{"formula": "monoclinic SrLaGa₂", "sg": "P2₁/m", "xc": "r2SCAN", "V/N [A^3/atom]": 30}
{"formula": "tetragonal Fe₃Ni₄", "sg": "I4/mmm", "xc": "r2SCAN", "real part of the dielectric function at 633 nm": -7.3, "imaginary permittivity ε″ at 633 nm": 26}
{"formula": "orthorhombic CaZnGe", "sg": "Pnma", "xc": "r2SCAN", "calcium electric field gradient (Vzz) [×10²¹ V/m²]": 0.67, "ηQ(Ca)": 0.52, "Ca quadrupolar coupling constant CQ (absolute value) [MHz]": 0.658, "highest zero-field quadrupole resonance frequency of the Ca nuclei [MHz]": 0.137, "zinc electric field gradient (Vzz) [×10²¹ V/m²]": 3.30, "ηQ(Zn)": 0.01}
{"formula": "monoclinic SrIr₂Sb₂", "sg": "P2₁/m", "xc": "r2SCAN", "unscreened plasma energy of the conduction electrons [eV]": 3.71, "minimum Drude plasma frequency over polarization directions [eV]": 2.37, "lowest-energy plasmon [eV]": 16.34, "plasmonic FOM (−Re ε/Im ε) at 633 nm": 0.32, "solar absorptivity of the opaque material [%]": 43, "light transmittance τv of a 10 nm layer [%]": 35}
{"formula": "monoclinic Pd₃Au₂", "sg": "P2₁/m", "xc": "r2SCAN", "number of 4d electrons per palladium atom in filled states": 9.4, "occupied Pd 4d band center relative to the Fermi level [eV]": -2.01, "number of 5d electrons per gold atom in filled states": 9.7, "occupied Au 5d band center relative to the Fermi level [eV]": -3.80}
{"formula": "monoclinic Sr₈Mn₂PtN₈", "sg": "C2/m", "xc": "r2SCAN", "electronic density of states at the Fermi level N(EF) [per eV per atom]": 0.40}
{"formula": "K2Zr(PO4)2", "sg": "P-3", "xc": "r²SCAN shifted to the HSE06 gap", "n∞": 1.59, "ion-clamped dielectric constant": 2.52, "589 nm refractive index": 1.60, "Δn(λ → ∞)": 0.001, "optical anisotropy Δn (589 nm)": 0.001, "νd": 54}
{"formula": "K3TaTe2S2", "sg": "Fmm2", "xc": "r²SCAN+rVV10", "hole mass along the b-axis [mₑ]": 0.51, "hole effective mass along c [mₑ]": 0.76, "effective hole mass parallel to a [mₑ]": 5.9}